Simulation summary

| crystal | system | method | remark | segregation energy from a substitutional site in bulk RhAl (negative if bound) (most stable site) [eV] |
|---|---|---|---|---|
| phosphorus atom replacing rhodium at the Σ3 [1-10](112) symmetric tilt grain boundary in RhAl of CsCl type | one solute atom per 0.87 nm² | RPBE | not checked against measurements | -1.17 |